Computed values

compound & system & method & remark & E_elec(products) − E_elec(reactants) [eV] & reaction free energy ΔG(T = 200 °C, pi = 1 bar for each gas) [eV] & reaction free energy ΔG(T = 300 °C, pi = 1 bar for each gas) [eV] & reaction free energy ΔG(T = 400 °C, pi = 1 bar for each gas) [eV] \\
\hline
reaction Mo(PhMe)2(g) + 14 H2O2(g) → Mo(s) + 14 CO2(g) + 22 H2(g) & - & r2SCAN+rVV10//rev-vdW-DF2 & this method missed its lab check, putting depositions too far uphill & -35.36 & -51.32 & -53.78 & -56.27 \\
reaction Ru(C6H6)(chd)(g) + 5/2 (CH3)3CNH2(g) → Ru(s) + 39/4 C2H4(g) + 5/2 HCN(g) & chd: 1,3-cyclohexadiene & RPBE//rev-vdW-DF2 & this method missed its lab check, putting depositions too far uphill & 8.01 & 0.02 & -1.45 & -2.91 \\
reaction RhH(PF3)4(g) + 9/4 O2(g) → Rh(s) + 4 POF3(g) + 1/2 H2O(g) & - & rev-vdW-DF2 & this method missed its lab check, putting depositions too far uphill & -10.40 & -10.94 & -11.07 & -11.18 \\